Mg5Cu4Zn (space group P4/mmm) by DFT-PBEsol -> formation energy -0.1 eV/atom
chalcopyrite cadmium tin arsenide (space group I-42d), In at the Sn position, substituted fraction x = 1/8 by DFT-r2SCAN -> calculated gap between filled and empty levels 0.000 eV